First-principles data

## GaO in P41212, (001) surface, 9.0 Å film
WC results
work function: 5.24 eV

## Pd2YSi2, slab cut parallel to the (100) plane, thickness ≈ 8 Å, Ni substituted for the outermost Pd
optB86b-vdW results
work function: 4.29 eV

## Ga8Pd6Mg, slab cut parallel to the (10-11) plane, ca. 12 Å thick, in the ordered crystal's own setting, outermost Ga sites occupied by Sn
HSEsol results
work function: 4.61 eV

## Y5GeTe4, slab cut parallel to the (001) plane, thickness ≈ 9 Å, Lu substituted for the outermost Y
TASK results
work function: 2.31 eV

## CuPt2 in P63/mmc, (0001) surface plane, 19.7 Å thin film
SCAN+rVV10 results
work function: 5.90 eV

## AlCu2TeSe2 in Cmc21, (100) surface plane, 11.8 Å thin film
HSE06 results
work function: 5.88 eV

## Au3Ag7 in C2/m, (110) surface, 7.8 Å film
r2SCAN+SOC results
work function: 4.27 eV

## Sn3S4Se2, neutral Se vacancy in a sheet, 36 atoms per supercell
LDA results
remark: doubtful
work function: 5.11 eV

## Pt3Co4 in I4/mmm, (100) surface plane, 4.0 Å thin film
PBEsol results
work function: 4.79 eV

## MnTi2Te6, As-on-Te substitution (next to 2 Mn and 1 Ti) in a sheet, 1/18 substitution
PBEsol results
remark: doubtful
work function: 4.71 eV

## CuIn2AsSe2 in I-4m2, (100) surface, 6.3 Å film
r2SCAN results
work function: 4.55 eV

## NbCo in Pnma, (001) surface, 5.0 Å film
PBEsol results
work function: 4.18 eV

## ordered In0.8Ga0.2As in I-4, (100) surface plane, 4.7 Å thin film
PBEsol results
remark: doubtful
work function: 4.24 eV

## PdPt4Fe in P4/mmm, (110) surface plane, 5.8 Å thin film
vdW-DF2 results
work function: 5.30 eV

## rock-salt ZrN, (001) surface plane, 11.4 Å thin film
PBEsol results
work function: 2.39 eV
experimental value: ZrN (Fm-3m): work function = 3.9 eV

## NiSrGe2 in Cmcm, (001) surface plane, 8.3 Å thin film
PBEsol results
work function: 3.74 eV